Simulation summary

| compound | space group | theory | formation energy [eV per atom] | experiment |
|---|---|---|---|---|
| Al1 As1 Ge1 O6 | P312, trigonal | r²SCAN | -2.0 | - |
| Al4 C3 | Fd-3m, cubic | r²SCAN | -0.2 | Al4 C3 (R-3m): formation enthalpy = -209 kJ/mol (298 K) |
| Ge5 Pr2 Rh3 | Ibam, orthorhombic | r²SCAN | -0.9 | - |
| BaTh2Ir3 | Cmcm | PBE | -0.7 | - |
| fluorite-type MgF2 | Fm-3m | r²SCAN | -3.7 | MgF2 (sellaite, P42/mnm): formation enthalpy = -1124.2 kJ/mol (298.15 K) |
| gamma-BiB3O6 | P21/c | r²SCAN | -2.3 | - |
| La1 Ni1 Si2 | Cmcm, orthorhombic | r²SCAN | -0.8 | - |
| Pb2 Pd1 | I4/mcm, tetragonal | r²SCAN+rVV10 | -0.2 | - |
| La1 Te2 Tl1 | R-3m, rhombohedral | r²SCAN+rVV10 | -1.3 | - |
| Ba2 P2 Th1 | P-3m1, trigonal | r²SCAN+rVV10 | -1.3 | - |
| As1 Se3 Ta6 | P2_1/m, monoclinic | r²SCAN | -0.5 | - |
| Pd1 Si3 Y1 | I4mm, tetragonal | r²SCAN | -0.6 | - |
| Pd2 Sn1 Y1 | Fm-3m, cubic | r²SCAN | -0.9 | - |
| Fe4 Li1 Mg1 P4 | Cmmm, orthorhombic | PBE | -0.6 | - |
| N2 Np1 Ra1 | R-3m, rhombohedral | r²SCAN | -1.1 | - |
| S4 Ta1 Tl3 | I-43m, cubic | r²SCAN+rVV10 | -0.8 | - |
| Hf2 Se1 | P-3m1, trigonal | r²SCAN+rVV10 | -0.9 | - |
| Co3 Cs1 O6 | P-31m, trigonal | r²SCAN | -1.4 | - |
| I6 Lu1 Rb3 | P2_1/c, monoclinic | r²SCAN+rVV10 | -1.6 | - |
| Ca2 P2 Se6 | R-3, rhombohedral | r²SCAN | -1.0 | - |
| SrYO2Cl | Cmcm | r²SCAN+rVV10 | -3.3 | - |
| PbAs2O6 | P-31m | r²SCAN+rVV10 | -1.5 | - |
| Li2 O6 Te1 Ti1 | Pnn2, orthorhombic | r²SCAN | -2.2 | - |
| C4 He1 Zr8 | R-3m, rhombohedral | r²SCAN | -0.5 | - |